DFT results

At the r2SCAN level, Li1 Pd6 Te1 in Fm-3m shows a density of 10.35 g/cm³, an energy above competing phases of 75 meV/atom, a cohesive energy of 3.79 eV/atom and a states at Fermi level of 0.88 per eV per atom.

According to PBEsol, Al1 In2 N3 in Cmc2_1 has a density of 6.10 g/cm³.